DFT results

Within r2SCAN, monoclinic La2MnTiS6 (P2_1/c, #14) is found to have an rms displacement of La along the a axis at 298 K of 0.119 Å, an rms displacement u_rms of La along [010] at T = 298 K of 0.089 Å, a u_rms of La along c at 298 K of 0.105 Å, an rms displacement of Mn along the a axis at 298 K of 0.116 Å, an rms displacement u_rms of Mn along [010] at T = 298 K of 0.116 Å and a u_rms of Mn along c at 298 K of 0.102 Å.

Within r2SCAN, CsK2Sc(PO4)2 (P-3m1) is found to have a u_rms of Cs along c at 298 K of 0.102 Å, an rms vibrational amplitude of cesium in a direction perpendicular to c at 298 K of 0.123 Å, a u_rms of K along c at 298 K of 0.161 Å, an rms vibrational amplitude of potassium in a direction perpendicular to c at 298 K of 0.105 Å, a u_rms of Sc along c at 298 K of 0.087 Å and an rms vibrational amplitude of scandium in a direction perpendicular to c at 298 K of 0.067 Å.

Within r2SCAN+rVV10, AsI3 (R-3) is found to have a u_rms of As along c at 298 K of 0.177 Å, an rms vibrational amplitude of arsenic in a direction perpendicular to c at 298 K of 0.149 Å, a u_rms of I along c at 298 K of 0.171 Å and an rms vibrational amplitude of iodine in a direction perpendicular to c at 298 K of 0.158 Å.

CuInSnS4 (Imma) was studied in r2SCAN, where its rms displacement of Cu along the a axis at 298 K equals 0.107 Å, its rms displacement u_rms of Cu along [010] at T = 298 K equals 0.136 Å, its u_rms of Cu along c at 298 K equals 0.119 Å, its rms displacement of In along the a axis at 298 K equals 0.101 Å, its rms displacement u_rms of In along [010] at T = 298 K equals 0.091 Å and its u_rms of In along c at 298 K equals 0.100 Å.